Computed values

RPBE run on BaP₄Pd₂(211) surface (I4/mmm) finished: adsorption energy of H by RPBE = 0.16 eV
RPBE run on BiCeIn₂(111) surface (P4/mmm) finished: adsorption energy of H by RPBE = 0.20 eV, adsorption energy of OH by RPBE = -1.03 eV, adsorption energy of H less that of OH by RPBE = 1.24 eV